{"compound": "C1 N1 P2 V4", "space_group": "P-3m1, no. 164", "system": "substitutional O impurity at the N site (O_N), 1 in 4", "method": "DFT-r2SCAN", "lattice parameter a [Å]": 3.043, "lattice parameter c [Å]": 10.98, "doped-site bond distance d_avg, averaged over the 6 nearest neighbours [Å]": 2.250, "relative variation of the volume per atom [%]": 0.361}